gaseous Cu(hfac)2⁺, cation of: bis(hexafluoroacetylacetonato)copper by ωB97M-V//ωB97X-D3(BJ) (remark: a ground state's spin is unsure) -> ground-state spin multiplicity (2S + 1) 3